La6SiN4 (space group Cmcm) by r2SCAN => ⟨V_Bader⟩(La) 22.5 Å^3, ⟨V_Bader⟩(Si) 33.9 Å^3, ⟨V_Bader⟩(N) 16.9 Å^3
NaAgRuBr6 (space group P-31c) by r2SCAN+rVV10 => ⟨V_Bader⟩(Na) 8.9 Å^3, ⟨V_Bader⟩(Ag) 19.9 Å^3, ⟨V_Bader⟩(Ru) 14.3 Å^3, ⟨V_Bader⟩(Br) 32.8 Å^3
Sc3Ir2Zn3 (space group P-62m) by r2SCAN => ⟨V_Bader⟩(Sc) 10.8 Å^3, ⟨V_Bader⟩(Ir) 25.8 Å^3, ⟨V_Bader⟩(Zn) 19.3 Å^3
beta-SnS (space group Cmcm) by r2SCAN+rVV10 => ⟨V_Bader⟩(Sn) 22.0 Å^3, ⟨V_Bader⟩(S) 25.8 Å^3